compound; symmetry; case; theory; remark; result
amorphous In-Ga-O with In:Ga = 3:1; -; "O atom (bonded to 3 In; 3.47 Å from the defect) at interstitial H (charge -1; as H on metal; nearest metals In at 1.8 Å, In at 2.3 Å, Ga at 2.4 Å, Ga at 2.6 Å and Ga at 2.9 Å)"; r2SCAN; "not checked against measurements; a learned potential made the glass; it may ionize in a larger cell; usually not the lowest form at this charge; without the cell's charged background, about 0.2 eV higher per unit of positive charge; with the core hole its sign may differ"; "O 1s binding energy shift without final-state effects, relative to the O average in the defect-free film -0.64 eV; defect-induced initial-state shift in the O 1s binding energy of the same atom -0.08 eV"
reaction cyclo[CH(Si)CHCHCHCH]* → (Cp)* + Si* on Mo/Si-terminated tetragonal MoSi2(110); -; -; rev-vdW-DF2; not checked against measurements; reaction energy with each species adsorbed separately -0.37 eV
SiF3-AsH2 dissolved in water; -; initial state, bond at the dash not yet attacked; B3LYP-D4/C-PCM; -; Si–As distance to the leaving group 2.336 Å
O(2×2)/Ru(0001) surface with hcp-site O at 1/4 ML coverage; -; C atom (bonded to 2 H, C and P) of intact adsorbed BuPO3H2, adsorbed at an areal density of 0.57/nm²; r2SCAN+rVV10; -; "bond distance R(C–H) 1.09 Å; length of the C–C bond 1.54 Å; bond distance R(C–P) 1.79 Å; vertical distance above the highest heavy atom of the adsorbate-free surface 3.5 Å"
zirconium disilicide; Cmcm; vacancy-assisted gold migration, substitutional on the Zr site, bound to V_Zr, lattice parameters c < a < b, chemical-potential bounds set by elemental phases or spontaneous vacancies, no competing compounds; r2SCAN; "this method missed its lab check; diffusion in real samples may be far faster"; "Ea for diffusion, equilibrium cv, Zr-rich 6.61 eV; Ea for diffusion, equilibrium cv, Si-rich 5.03 eV"
BaF2(111) surface; -; reaction Ba(NMe2)2* → Ba vacancy + Ba(NMe2)2(g) at a top Ba atom (originally bonded to 7 F), simulation cell with a 1.48 nm² cross-section parallel to the surface; HSE06-D3(BJ)//r2SCAN+rVV10; not checked against measurements; energy change on desorption of the etch product 4.99 eV
amorphous In-Ga-Zn-O (In:Ga:Zn = 1:3:2); -; O atom (bonded to 2 In and 1 Ga at 1.80 to 2.13 Å), pristine structure from quench run 6; r2SCAN; "such values missed their lab check; a learned potential made the glass"; "C_Q(¹⁷O) 4.12 MHz; ηQ 0.54"
(CH3)3CNH2* dissociation to CH3C(CH2)(CH3)NH2* + H* on CH2CHCH2/Rh(111) with 3.0 CH2CHCH2 species/nm²; -; 1.01 nm² of surface per periodic cell; rev-vdW-DF2; this method missed its lab check on clean surfaces' barriers; change in transition-state energy from the clean surface, with both energies relative to the gas 0.93 eV